tetragonal Co3Pt in I4/mmm was studied in r2SCAN, where its D(E) averaged from about 0.4 eV below to about 0.4 eV above EF equals 0.855 states/eV per atom, its spin polarization around the Fermi energy equals -71.56 %, its maximum local spin moment equals 2.080 Bohr magnetons and its orbital moment m_orb of the most strongly magnetic element equals 0.078 Bohr magnetons. Within PBEsol+D3, a sheet of Po2Bi2S (two layers, turned 180°, Po over Po) is found to have an interlayer binding energy of the bilayer of 0.315 J/m². Sr4BiSbBr2 in P21/m (2 + 2 superlattice) was studied in PBEsol, where its V/N equals 35.9 Å³ per atom. monoclinic Sc2AlGaN4 in Pm (3:3 superlattice) was studied in r2SCANh, where its 50th-percentile optical transition energy equals 7.398 eV.